tetragonal IrK<sub>3</sub>O<sub>4</sub> (I4/mmm)
functional: DFT-r2SCAN
J<sub>s</sub>: 0.17 T

monoclinic PaCr<sub>2</sub>Na<sub>3</sub>Te<sub>6</sub> (C2/m)
functional: r2SCAN+rVV10
J<sub>s</sub>: 0.28 T
spin polarization at E<sub>F</sub>: 100 %

tetragonal Ni<sub>3</sub>MnSr<sub>2</sub>Ge<sub>4</sub> (P-4m2)
functional: DFT-r2SCAN
J<sub>s</sub>: 0.22 T
spin polarization at E<sub>F</sub>: 7 %

orthorhombic NiY<sub>2</sub>Sb (Pnma)
functional: DFT-r2SCAN
J<sub>s</sub>: 0.065 T
spin polarization at E<sub>F</sub>: -33 %

tetragonal CuPt<sub>5</sub>Pd<sub>4</sub> (P4/mmm)
functional: DFT-r2SCAN
J<sub>s</sub>: 0.18 T
spin polarization at E<sub>F</sub>: -19 %

rhombohedral CuPt<sub>2</sub>Fe (R-3m)
functional: DFT-r2SCAN
J<sub>s</sub>: 0.76 T
spin polarization at E<sub>F</sub>: -36 %

monoclinic UGa<sub>2</sub>InBr<sub>8</sub> (P2/m)
functional: r2SCAN+rVV10
J<sub>s</sub>: 0.088 T

tetragonal MoCrO<sub>4</sub> (I4<sub>1</sub>md)
functional: r2SCAN+U
J<sub>s</sub>: 0.73 T